Simulation summary

1. MgGeN2 (magnesium germanium nitride) in R-3m, using the MgSnN2 cell parameters: WC bulk modulus 82 GPa